Compound & Space group & Theory & Result \\
\hline
CaYSc2 & P4mm & r²SCAN & unscreened free-electron (Drude) plasma energy 1.91 eV; minimum unscreened plasma energy over polarizations 1.27 eV; energy of the lowest-lying plasmon 11.51 eV; LSPR quality factor −ε′/ε″ (λ = 633 nm) 0.35; percentage of solar radiation absorbed by an opaque slab 43 %; VLT (10 nm film) 35 % \\
PtGeTe & Pmn21, #31 & r²SCAN & real permittivity ε′ at 633 nm 15; imaginary part of the dielectric constant at a wavelength of 633 nm 27 \\
NiPdTe3 (nickel palladium telluride) & Cmc21, #36 & r²SCAN & Te 5p electron count per atom (filled states) 4.2; mean energy of the filled tellurium 5p states measured from the Fermi level -3.89 eV \\
PrScGe (praseodymium scandium germanide) & I4/mmm, #139 & r²SCAN & lightness in the CIE L*a*b* color space 74; colour parameter a* 3; colour coordinate b* 1; CIELAB chroma 3 \\
Tl3VCl6 (thallium vanadium chloride) & P21/c, #14 & r2SCAN+U+rVV10 & Tl 6s electron count per atom (filled states) 1.9; Tl 6s-band center vs. VBM (occupied states) -3.46 eV; Tl 6p electron count per atom (filled states) 0.8; V 3d electron count per atom (filled states) 3.4; V 3d-band center vs. VBM (occupied states) -2.02 eV; Cl 3p electron count per atom (filled states) 5.4 \\
Ag3SnTe3 (silver tin telluride) & R-3, #148 & r2SCAN+rVV10 & mean imaginary dielectric constant ε₂ due to interband transitions at wavelengths of 800 to 2500 nm 15 \\
LuCoI (lutetium cobalt iodide) & P-3m1, #164 & r2SCAN+rVV10 & heat of formation -0.82 eV per atom \\
BaEuAu2As2 (barium europium gold arsenide) & P-3m1, #164 & r2SCAN+rVV10 & Js 0.54 T; Fermi-level spin polarization 71 % \\